Calculated properties

Ga2Al6N4Sb3As in Cm
functional: PET-OMat-S (machine-learned potential)
remark: doubtful: the cell and its end members may not have kept one structure
mixing energy relative to GaAl3N2Sb2 and GaAl3N2As2 in the Cmm2 structure: 14.28 meV/atom